the Bethe-Salpeter equation for an X-ray absorption spectrum (on r2SCAN's bands) run on K4Pd(PO4)2 in P-1 (remark: at one of O's 4 sites) finished: Bethe–Salpeter O 1s photoabsorption cross section at the lowest-energy peak = 1.46 Mb
the Bethe-Salpeter equation for an X-ray absorption spectrum (on r2SCAN's bands) run on Ba2HfO4 in No. 139 (remark: at one of O's 2 sites) finished: Bethe–Salpeter O 1s photoabsorption cross section at the lowest-energy peak = 2.18 Mb
the Bethe-Salpeter equation for an X-ray absorption spectrum (on r2SCAN's bands) run on SrHfSiO5 in C2/c (remark: at one of O's 3 sites) finished: Bethe–Salpeter O 1s photoabsorption cross section at the lowest-energy peak = 1.89 Mb
the Bethe-Salpeter equation for an X-ray absorption spectrum (on r2SCAN's bands) run on Nd3UO6Cl3 in No. 176 finished: Bethe–Salpeter O 1s photoabsorption cross section at the lowest-energy peak = 1.70 Mb
the Bethe-Salpeter equation for an X-ray absorption spectrum (on r2SCAN's bands) run on Ce2ZrO6 in No. 164 (remark: at one of O's 3 sites) finished: Bethe–Salpeter O 1s photoabsorption cross section at the lowest-energy peak = 1.60 Mb
the Bethe-Salpeter equation for an X-ray absorption spectrum (on r2SCAN's bands) run on Sr3InRhO6 in R-3c finished: Bethe–Salpeter O 1s photoabsorption cross section at the lowest-energy peak = 1.71 Mb
the Bethe-Salpeter equation for an X-ray absorption spectrum (on r2SCAN's bands) run on ferroelectric lithium metatantalate finished: Bethe–Salpeter O 1s photoabsorption cross section at the lowest-energy peak = 1.81 Mb
the Bethe-Salpeter equation for an X-ray absorption spectrum (on r2SCAN's bands) run on Dy3BiO3 in No. 12 (remark: at one of O's 3 sites) finished: Bethe–Salpeter O 1s photoabsorption cross section at the lowest-energy peak = 2.16 Mb
the Bethe-Salpeter equation for an X-ray absorption spectrum (on r2SCAN's bands) run on NaSr3TaO6 in No. 167 finished: Bethe–Salpeter O 1s photoabsorption cross section at the lowest-energy peak = 1.33 Mb
the Bethe-Salpeter equation for an X-ray absorption spectrum (on r2SCAN's bands) run on SmCuO2 in R-3m finished: Bethe–Salpeter O 1s photoabsorption cross section at the lowest-energy peak = 2.13 Mb
the Bethe-Salpeter equation for an X-ray absorption spectrum (on r2SCAN's bands) run on Sr6Nb2O11 in No. 1 (remark: at one of O's 22 sites) finished: Bethe–Salpeter O 1s photoabsorption cross section at the lowest-energy peak = 2.51 Mb
the Bethe-Salpeter equation for an X-ray absorption spectrum (on r2SCAN's bands) run on SmIO5 in C2/c (remark: at one of O's 3 sites) finished: Bethe–Salpeter O 1s photoabsorption cross section at the lowest-energy peak = 1.97 Mb
the Bethe-Salpeter equation for an X-ray absorption spectrum (on r2SCAN's bands) run on Li3AuO3 in No. 136 (remark: at one of O's 2 sites) finished: Bethe–Salpeter O 1s photoabsorption cross section at the lowest-energy peak = 2.26 Mb
the Bethe-Salpeter equation for an X-ray absorption spectrum (on r2SCAN's bands) run on GaSiO3 in No. 15 (remark: at one of O's 3 sites) finished: Bethe–Salpeter O 1s photoabsorption cross section at the lowest-energy peak = 2.04 Mb
the Bethe-Salpeter equation for an X-ray absorption spectrum (on r2SCAN's bands) run on Si3As2O9 in P63/m (remark: at one of O's 2 sites) finished: Bethe–Salpeter O 1s photoabsorption cross section at the lowest-energy peak = 1.20 Mb
the Bethe-Salpeter equation for an X-ray absorption spectrum (on r2SCAN's bands) run on Li5TaO5 in No. 12 finished: Bethe–Salpeter O 1s photoabsorption cross section at the lowest-energy peak = 1.51 Mb